HSE gives the Hᵢ–Ge_Al complex in w-aluminum nitride (charge -1, spin 1/2, about Cs symmetry, nucleus: N with 3 Al at 1.84 Å, 2.3 Å from the atom with the most spin) (remark: this charge is never the stable one) an isotropic part of the nitrogen-14 hyperfine tensor of 74.1 MHz, a ¹⁴N dipolar HFCC A_dip (A∥ = A_iso + 2A_dip) of 7.29 MHz, a C_Q(¹⁴N) of 0.76 MHz, a η_Q of 0.15, a Voronoi atomic spin population ρ of 0.167 electrons and a PAW-sphere s spin population of the atom of 0.025 electrons.